Calculated properties

We ran r²SCAN on Y5SiS4 (I4/m) and found that its formation energy is -2.0 eV/atom.
We ran r²SCAN on TiBBi (Cmmm) and found that its formation energy is -0.5 eV/atom.
When Sc3Zr7Pt7Au3Pb7Sn3 (R3m) is calculated with r2SCAN+rVV10, the formation energy is -0.9 eV/atom.
We ran r²SCAN on BeMoO4 (Pm-3n) and found that its formation energy is -2.4 eV/atom.
We ran r²SCAN on CsHf2Te3 (P-6m2) and found that its formation energy is -0.9 eV/atom.
When LaDyO2Cl2 (P4/nmm) is calculated with r2SCAN+rVV10, the formation energy is -3.6 eV/atom.
We ran r²SCAN on Ti15Sn4WO40 (P-1) and found that its formation energy is -2.9 eV/atom.
When Fe5Pt4 (I4/mmm) is calculated with r²SCAN, the formation energy is -0.2 eV/atom.
When W3Ge (I4/mmm) is calculated with r2SCAN+rVV10, the formation energy is 0.1 eV/atom.
When Ca3Sc8In3S16 (R-3m) is calculated with r2SCAN+rVV10, the formation energy is -2.0 eV/atom.
When Mn3FeSiB4 (Immm) is calculated with r²SCAN, the formation energy is -0.3 eV/atom.
We ran HSE06 on Ba2ScZrO5F (P4mm) and found that its formation energy is -3.5 eV/atom.
We ran HSE06 on Ti16Ge7OsO48 (P222) and found that its formation energy is -2.6 eV/atom.
When Ca2PbBiMn5AlO16 (Pm) is calculated with r2SCAN+U+rVV10, the formation energy is -2.2 eV/atom.
When Ti3Hg2B4 (P-3m1) is calculated with r2SCAN+rVV10, the formation energy is -0.8 eV/atom.
When Zr7N8 (Fmm2) is calculated with LDA, the formation energy is -2.0 eV/atom.
When As2O3 (P21) is calculated with r2SCAN+rVV10, the formation energy is -1.3 eV/atom. As measured, As2O3 (claudetite (monoclinic), P21/c) has a formation enthalpy of -654.8 kJ/mol.
We ran r²SCAN on CsTi9Nb6N18 (P-31m) and found that its formation energy is -1.5 eV/atom.
We ran r²SCAN on AgSbO3 (C2/m) and found that its formation energy is -1.1 eV/atom.
We ran HSE06 on Li2InBS4 (Pc) and found that its formation energy is -1.0 eV/atom.
When V6CN (P1) is calculated with r²SCAN, the formation energy is -0.6 eV/atom.
When Y2Se3 (Fddd) is calculated with HSE06+D3, the formation energy is -2.2 eV/atom.
We ran HSE06 on Sr3Zn4As2O4 (I4/mmm) and found that its formation energy is -1.6 eV/atom.
When Sr18BiV11O48 (Cm) is calculated with r²SCAN, the formation energy is -3.0 eV/atom.